DFT results

HSE06-D3(BJ)//r2SCAN+rVV10 predicts that the reaction O-H* + ZrCp(NMe2)3 → O-Zr(C5H5)(NMe2)2* + HNMe2 (ZrCp(NMe2)3 = (cyclopentadienyl)tris(dimethylamido)zirconium) at a full inhibitor layer of butanethiol (bound by BuSH + OH* → C4H9S* + H2O; 3.3 per nm²), less one molecule per cell, on amorphous HfO2 film surface with an areal OH density of 6.7/nm² (cell footprint 1.19 nm²) (remark: not checked against measurements; one patch of a glass that a learned potential made) has a ΔE, separated reactants → adsorbed products of -1.47 eV.